Within r2SCAN ΔSCF, a Hf atom (bonded to 6 O at 2.01 to 2.31 Å and 1 F at 2.08 Å; bonded to the added F; 2.7 Å into the orthorhombic Hf0.5Zr0.5O2 from the electrode's outer plane that the polarization points towards) at F on O's site (3.8 Å into the orthorhombic Hf0.5Zr0.5O2 from the electrode's outer plane that the polarization points towards) in a stack of orthorhombic Hf0.5Zr0.5O2 capacitor with TiN(111) electrodes and an excess of 5.6 oxygen atoms per nm² (remark: atoms' shifts narrowly missed their lab check; one small model of the interface; the oxide has a head-to-head domain wall; a final state screened by an electron from the metal, up to 1 eV under the poorly screened one; the oxide's binding energies are probably too high) is found to have a Hf 4f binding-energy shift from gaseous HfF4 (Fermi-level reference for the solid, vacuum-level reference for the gas) of -8.21 eV. A Hf atom (bonded to 6 O at 2.06 to 2.19 Å; 2.5 Å from the defect's centre; 3.0 Å into the monoclinic HfO2(010) from the electrode's outer plane) at C on O's site (1.0 Å outside the electrode's outer plane) in a stack of monoclinic HfO2(010) between TiN(001) electrodes with 7.5 more O per nm² was studied in LAK ΔSCF on r2SCAN geometries (remark: atoms' shifts narrowly missed their lab check; one small model of the interface; includes a wider rearrangement of the stack; atoms move off their sites; the oxide's binding energies are probably too high), where its Hf 4f binding-energy shift from gaseous HfF4 (Fermi-level reference for the solid, vacuum-level reference for the gas) equals -8.72 eV.